Computed values

compound; symmetry; case; functional; silicon displacement from the lattice site in the +6 charge state [Å]; shortest Si–O separation, defect charge +5 [Å]; silicon displacement from the lattice site in the +5 charge state [Å]; silicon displacement from the lattice site in the +4 charge state [Å]
rutile tin dioxide; No. 136; Si_O; DFT-r2SCAN; 1.71; 1.72; 1.72; 1.74